First-principles data

DFT (r2SCAN) predicts that Ga-site Ge (GeGa) in Ti3GaC (space group R-3m) (1 in 7) has a substitution energy of 0.2 eV.
PET-OMAD-S (machine-learned potential) gives Ge-site Al (AlGe) in CdGePAs (space group C2) (1 in 10) a substitution energy of -0.6 eV.
AM05 gives Fe-site W (WFe) (site 2 of 2) in orthorhombic iron disilicide (1 in 8) (remark: doubtful: it includes the strain energy of another functional's geometry) a substitution energy of 2.2 eV.
r²SCAN+D4 predicts that In substituting for Cd in Cd2Zn3O5 (space group R-3m) (1 in 8) has a substitution energy of -0.1 eV.
hybrid DFT (HSE06) gives Mo-site Mn (MnMo) in ZrMoZn4 (space group F-43m) (1 in 4) a substitution energy of -0.6 eV.
PET-OMat-S (machine-learned potential) predicts that Ru-site Mo (MoRu) in Ta2RuPt (space group I4/mmm) (1 in 8) has a substitution energy of 1.0 eV.
MACE-MPA-0 (machine-learned potential) gives Pd-site Cd (CdPd) (next to 12 Pd) in TiPd7 (space group C2/m) (1 in 28) a substitution energy of -0.9 eV.
MACE-MPA-0 (machine-learned potential) predicts that Al-site Pt (PtAl) (site 4 of 7) in MoAl4 (space group Cm) (1 in 24) has a substitution energy of -1.4 eV.
r²SCAN+SOC gives Se substituting for S (next to 1 Ca and 3 Mo) in CaMo6S8 (space group R-3) (1 in 16) (remark: doubtful: it includes the strain energy of another functional's geometry) a substitution energy of 0.6 eV.
MACE-MPA-0 (machine-learned potential) gives S-site Se (SeS) (site 1 of 2) in AuAgS4 (space group P2/c) (1 in 16) a substitution energy of 0.0 eV.
r²SCAN+D3(BJ) predicts that Sb-site Bi (BiSb) (next to 6 Te) in Sb4S3SeTe2 (space group Cm) (1 in 12) has a substitution energy of -0.3 eV.
r²SCAN+rVV10 gives Zr-site Mo (MoZr) in Hf3Zr3IrSb2 (space group P31m) (1 in 9) (remark: doubtful: it includes the strain energy of another functional's geometry) a substitution energy of 2.0 eV.